Calculated properties

Formula & Case & Theory & Remark & Result \\
\hline
otherwise clean Si(001)-2×1, strained by −3.0% in its plane & reaction SiH2* → SiH* + H* (decomposition of an adsorbed fragment; the group's H moves to a surface Si atom that is two bonds from its site) bridging the two atoms of one dimer (Si and Si), 2.22 nm² cell & r2SCAN+rVV10 & the path was followed in a higher electronic state & change in zero-point energy on reaction -0.02 eV \\
amorphous SiO$_2$ with an areal OH density of 4.1 groups/nm² & reaction O-H* + (O)2BCl* → (O)3B* + HCl (later ligand exchange; following O-H* + BCl3 → O-BCl2* + HCl and then O-H* + O-BCl2* → (O)2BCl* + HCl; the grafted B is bonded to two O of the surface), A = 1.45 nm² per surface cell & r2SCAN+rVV10 & may be largely strain; one patch of a glass that a learned potential made & ZPE correction to the reaction energy, with separated products as the final state -0.12 eV \\
2×1-reconstructed Si$_{0.5}$Ge$_{0.5}$(100) surface, one F per dimer atom & etch step (*Ge)2(*SiF)GeF + H(g) → (*Ge)(*SiF)GeHF + *Ge• (H• breaking the Ge-Ge back bond), surface area of 1.22 nm² per cell & r2SCAN+rVV10 & its electronic state is in doubt; one random arrangement of the alloy & ZPVE correction to ΔE$_{rxn}$ (product relative to separated reactants) 0.19 eV \\
Si$_3$N$_4$ (amorphous, surface F: 4.3 nm⁻², surface NH: 4.3 nm⁻²) & etch step (*N)SiF3 + HCl(g) → *NH + SiClF3(g) (HCl breaking the last Si-N back bond; once the site has reacted with 2 HF), at the silicon atom originally bound to fluorine at 1.57, 1.57 and 1.58 Å and to nitrogen at 1.68 Å, with the 1.68 Å bond being cleaved, 1.16 nm² slab model & r2SCAN+rVV10 & its edge-sharing tetrahedra may be unusually reactive; one patch of a glass that a learned potential made; one site of one small amorphous model; the reference surface relaxed to a lower form; the surface is metastable, as it has a lower form & ΔE$_{ZPE}$ (separated reactants → separated products) 0.11 eV \\
otherwise H-covered 4H-SiC(000-1) with bilayer steps & reaction H(g) + CH3* → CH4(g) (abstraction by a radical) at a surface Si atom at a step's edge, a neighbouring Si bears H, 2.62 nm² cell & r2SCAN+rVV10 & - & ZPE(separated products) − ZPE(separated reactants) 0.20 eV \\